1. HfTiSi₄ (P2/c), substitutional Ta impurity at the Ti site (Ta(Ti)), 1 out of 4: DFT-PBE ΔE_sub 0.11 eV
2. Sn2S3Te (Ima2), Sb substituting for Sn (next to 4 S and 2 Te), 1 in 8: DFT-PBE ΔE_sub 0.54 eV
3. BaSeS (Cc), substitutional Br impurity at the S site (Br(S)), 1 out of 8: rSCAN (remark: doubtful: it includes the strain energy of another functional's geometry) ΔE_sub -0.52 eV
4. SnGe₅Si₂ (P3m1), substitutional Ga impurity at the Sn site (Ga(Sn)), 1 out of 4: PET-OMat-S (machine-learned potential) ΔE_sub -0.16 eV
5. Ta₂F (Fmmm), substitutional S impurity at the F site (S(F)), 1 out of 12: DFT-r2SCAN ΔE_sub 2.00 eV
6. BiSb3S2Te4 (Cm), Mg substituting for Sb (site 3 of 3), 1 in 9: SevenNet-0 (machine-learned potential) (remark: doubtful: it includes the strain energy of another functional's geometry) ΔE_sub -1.86 eV
7. Ge₂SbGaTe₅ (P3m1), substitutional Pb impurity at the Sb site (Pb(Sb)), 1 out of 4: DFT (LDA) (remark: doubtful: it includes the strain energy of another functional's geometry) ΔE_sub -0.24 eV
8. Al₂PAs (R3m), substitutional S impurity at the As site (S(As)), 1 out of 7: LAK (remark: doubtful: it includes the strain energy of another functional's geometry) ΔE_sub 0.38 eV
9. Pt₄SSe₇, substitutional Sb impurity at the Pt site (Sb(Pt)) (site 1 of 3) in a sheet, 1 out of 8: DFT-PBEsol (remark: doubtful: it includes the strain energy of another functional's geometry) ΔE_sub 0.92 eV
10. 2H-WSe₂, substitutional Bi impurity at the W site (Bi(W)), 1 out of 8: DFT-PBE (remark: doubtful: it includes the strain energy of another functional's geometry) ΔE_sub 4.86 eV
11. Ba₂TiSnO₆ (Fm3̄m), substitutional Ga impurity at the Sn site (Ga(Sn)), 1 out of 4: DFT-r2SCAN ΔE_sub 1.67 eV
12. Pb2SnI6 (P3m1), Bi substituting for Pb (site 2 of 2), 1 in 8: MACE-MPA-0 (machine-learned potential) (remark: doubtful: it includes the strain energy of another functional's geometry) ΔE_sub 1.11 eV
13. Na3OCl (Pm-3m), Li substituting for Na, 1 in 24: DFT-r2SCAN ΔE_sub -0.52 eV
14. LaAgPb₅ (P4/mmm), substitutional Ca impurity at the La site (Ca(La)), 1 out of 4: DFT-PBEsol ΔE_sub 0.25 eV
15. fully lithiated graphite (LiC₆), substitutional Ni impurity at the Li site (Ni(Li)), doped at 1 in 6, biaxially strained by -3% in the (0001) plane: DFT-PBEsol ΔE_sub 1.98 eV
16. H₄NF (P6₃mc), substitutional C impurity at the N site (C(N)), 1 out of 6: DFT-PBEsol (remark: doubtful: it includes the strain energy of another functional's geometry) ΔE_sub 4.78 eV
17. Ga₂AlAs₃ (Imm2), substitutional Si impurity at the Ga site (Si(Ga)), 1 out of 10: DFT-PBE (remark: doubtful: it includes the strain energy of another functional's geometry) ΔE_sub 1.59 eV
18. ScGa₂AlO₆ (R3), substitutional Zn impurity at the Ga site (Zn(Ga)) (site 2 of 2), 1 out of 8: optB88-vdW (remark: doubtful: it includes the strain energy of another functional's geometry) ΔE_sub 2.52 eV
19. Cs₂LiIrC₆N₆ (Fm3̄m), substitutional Rb impurity at the Cs site (Rb(Cs)), 1 out of 4: DFT (LDA) (remark: doubtful: it includes the strain energy of another functional's geometry) ΔE_sub 0.48 eV
20. Li₃PSeS₃ (Cm), substitutional Cl impurity at the Se site (Cl(Se)), 1 out of 8: DFT-r2SCAN (remark: doubtful: it includes the strain energy of another functional's geometry) ΔE_sub -0.56 eV
21. Hg₄Te₃Se (P4̄3m), substitutional S impurity at the Se site (S(Se)), 1 out of 4: DFT-PBEsol ΔE_sub 0.16 eV
22. TaSnSe₄ (P3̄m1), substitutional Zr impurity at the Ta site (Zr(Ta)), 1 out of 4: DFT (LDA) (remark: doubtful: it includes the strain energy of another functional's geometry) ΔE_sub -2.19 eV
23. Ir₂Pd (I4/mmm), substitutional Ni impurity at the Ir site (Ni(Ir)), doped at 1 in 18, biaxially strained by -0.8% in the (001) plane: DFT-PBEsol ΔE_sub 0.01 eV
24. PdNiSi (P31m), substitutional Zn impurity at the Si site (Zn(Si)) (next to 6 Ni and 3 Pd), 1 out of 9: rev-vdW-DF2 (remark: doubtful: it includes the strain energy of another functional's geometry) ΔE_sub 1.70 eV
25. Co8GeSi7 (R3), Au substituting for Co (site 4 of 4), 1 in 16: SevenNet-l3i5 (machine-learned potential) ΔE_sub 2.81 eV
26. GaAl₂N₃ (Cm), substitutional Ge impurity at the Ga site (Ge(Ga)) (site 2 of 2), 1 out of 6: SevenNet-0 (machine-learned potential) ΔE_sub 0.84 eV
27. SiC (I4̄m2), substitutional Bi impurity at the Si site (Bi(Si)), doped at 1 in 16, biaxially strained by +0.5% in the (001) plane: WC (remark: doubtful: it includes the strain energy of another functional's geometry) ΔE_sub 5.65 eV
28. HfZrH₄ (Imma), substitutional Ta impurity at the Zr site (Ta(Zr)) (site 2 of 2), 1 out of 4: DFT-r2SCAN ΔE_sub 1.81 eV
29. Nb₂WMoS₈ (Pmm2), substitutional Ta impurity at the Nb site (Ta(Nb)) (site 2 of 2), 1 out of 4: DFT-r2SCAN (remark: doubtful: it includes the strain energy of another functional's geometry) ΔE_sub -0.03 eV
30. W₂SeTe₃ (P3m1), substitutional Sb impurity at the Te site (Sb(Te)) (site 2 of 3), 1 out of 12: DFT (LDA) (remark: doubtful: it includes the strain energy of another functional's geometry) ΔE_sub 1.01 eV
31. InF3 (R-3c), Sn substituting for In, 1 in 8: PBE+D3(BJ) (remark: doubtful: it includes the strain energy of another functional's geometry) ΔE_sub 1.03 eV
32. TiSnO4 (Cmmm), Zr substituting for Ti, 1 in 4: DFT-PBE (remark: doubtful: it includes the strain energy of another functional's geometry) ΔE_sub -1.09 eV